We ran r2SCAN+rVV10 on an unsupported 8-cation-layer HfO2 (101) slab cleaved from the centrosymmetric orthorhombic Pbcn phase (clean slab, indexed to a 4.9 × 5.7 × 5.2 Å bulk cell) (remark: this method missed its lab check) and found that its cation interlayer relaxation Δd_1,2 vs. bulk (counted from the surface inward, top and bottom averaged) is -35.2 %, its cation interlayer relaxation Δd_2,3 vs. bulk (counted from the surface inward, top and bottom averaged) is 19.2 %, its cation interlayer relaxation Δd_3,4 vs. bulk (counted from the surface inward, top and bottom averaged) is -8.4 % and its cation interlayer relaxation Δd_4,5 vs. bulk (counted from the surface inward, top and bottom averaged) is 7.1 %.
We ran r2SCAN+rVV10 on a freestanding (110)-oriented monoclinic ZrO2 (P21/c) thin film with a thickness of 8 cation layers (no adsorbates) (remark: this method missed its lab check) and found that its cation interlayer relaxation Δd_1,2 vs. bulk (counted from the surface inward, top and bottom averaged) is -16.5 %, its cation interlayer relaxation Δd_2,3 vs. bulk (counted from the surface inward, top and bottom averaged) is 7.4 %, its cation interlayer relaxation Δd_3,4 vs. bulk (counted from the surface inward, top and bottom averaged) is -5.4 % and its cation interlayer relaxation Δd_4,5 vs. bulk (counted from the surface inward, top and bottom averaged) is 3.2 %.
When a free-standing (201) slab of antipolar orthorhombic (Pbca) Hf0.5Zr0.5O2 with 7 cation layers (bare slab with cations ordered in alternating Hf and Zr planes, Miller indices for a 10.0 × 5.2 × 5.1 Å cell) is calculated with r2SCAN+rVV10 (remark: this method missed its lab check), the relative change in interlayer spacing from the bulk value for cation layers 1 and 2 (layer 1 at the face with the higher vacuum level) is -4.4 %, the relative change in interlayer spacing from the bulk value for cation layers 2 and 3 (layer 1 at the face with the higher vacuum level) is -1.2 %, the relative change in interlayer spacing from the bulk value for cation layers 3 and 4 (layer 1 at the face with the higher vacuum level) is -0.3 %, the relative change in interlayer spacing from the bulk value for cation layers 4 and 5 (layer 1 at the face with the higher vacuum level) is -0.3 %, the relative change in interlayer spacing from the bulk value for cation layers 5 and 6 (layer 1 at the face with the higher vacuum level) is -0.4 % and the relative change in interlayer spacing from the bulk value for cation layers 6 and 7 (layer 1 at the face with the higher vacuum level) is -4.9 %.